DFT results

When the band of the C-H stretch of CH2 bonded to C and N (the lower in wavenumber of 2 such; 3 modes per cell) at the reacting site after the step Si-H* + Hf(NEtMe)4 → Si-Hf(NEtMe)3* + HNEtMe on (111) face of silicon with one hydrogen atom chemisorbed on each outermost atom (cell area 1.2 nm²) is calculated with r2SCAN+rVV10 (remark: the product may have lower forms), the intensity-weighted mean harmonic frequency is 2943 cm-1, the Morse estimate of the anharmonic vibrational wave number is 2808 cm-1 and the harmonic freq. (deuterated, H → D) is 2148 cm-1.

When H_i-V_Hf in hafnon (hafnium silicate) (charge -1, C1 symmetry, local vibrational mode: the 3rd highest of 3 found about its light atoms, in a phonon gap) is calculated with RPBE at r2SCAN's lattice (remark: its lab check passed, but had no case like this; further local modes may be missing; may lie within the host's longitudinal optical band), the harmonic frequency ω is 699 cm-1.

When the band of the O-H stretch of OH bonded to Si (4 modes per cell) on (101) surface of α-cristobalite SiO2 with 4.9 Q³ silanols/nm² (cell area 1.6 nm²) is calculated with HSE06-D3(BJ) (remark: such values missed their lab check in r2SCAN+rVV10), the intensity-weighted mean harmonic frequency is 3840 cm-1.

When O_i-H_i in m-hafnium oxide (charge +1, at a 3-fold site of O, C1 symmetry, local vibrational mode: the highest of 4, mainly a stretch of O-H) is calculated with RPBE at r2SCAN's lattice, the harmonic frequency ω is 3449 cm-1.